Computed values

An O atom (bonded to 4 In; 2.71 Å from the defect) at two interstitial H from a split H2 (charge 0; as one H on metal and a hydroxyl; the metals nearest to either H are In at 1.8 Å, In at 2.6 Å, In at 2.6 Å, In at 2.6 Å and In at 2.7 Å) in amorphous In-Ga-Zn oxide (In:Ga:Zn = 4:1:1) was studied in r²SCAN (remark: not checked against measurements; a learned potential made the glass; with the core hole its sign may differ), where its initial-state ΔBE(O 1s) vs. the O mean in the defect-free film equals 0.03 eV and its change in the atom's initial-state O 1s binding energy on introducing the defect equals -0.36 eV.